Computed values

At the WC level, Cu3Ni4 [I4/mmm] shows a density of states within about 0.2 eV of the Fermi energy of 1.125 states/eV per atom, a spin polarisation near the Fermi level of -61.63 % and a largest local magnetic moment (spin contribution) of 0.411 Bohr magnetons. At the r²SCAN level, Al3RuNb2 [P6_3/mmc] shows a C33 of 291.2 GPa, a C44 of 114.1 GPa, a VRH Poisson's ratio of 0.265, a longitudinal wave speed cL in a polycrystal of 6.880 km/s, a S-wave velocity of the polycrystalline material of 3.892 km/s and a θD^el of 517.4 K. According to rev-vdW-DF2, SnTe2 [P6_3mc] (+1.5% strain applied along the [0001] axis) has a density of states within about 0.2 eV of the Fermi energy of 0.587 states/eV per atom, an energy difference ΔE with respect to the unstrained lattice of 0.754 meV per atom and a uniaxial stress σ (positive in tension) of 0.511 GPa. At the PET-OMat-S (machine-learned potential) level, ZnCu2CdSc4 [R-3m] (-1.5% (0001) biaxial strain) shows an energy difference ΔE with respect to the unstrained lattice of 4.160 meV per atom and a direction-averaged in-plane stress σip (positive for tension) of -2.389 GPa.